wurtzite GaN [P63mc], Li on Ga's site next to Mn on Ga's site, charge +1, spin 1/2, about Cs symmetry, nucleus: Ga with 4 N at 1.93 to 1.95 Å, 5.19 Å from the atom with the most spin by DD-PBE0 on HSE06 geometries (remark: the ground state is unsure; may not be the lowest state of this charge; may be spin-contaminated) → ⁶⁹Ga nuclear quadrupole coupling eQV_zz/h 12.0 MHz, net unpaired spin inside the atomic Voronoi polyhedron 0.004 electrons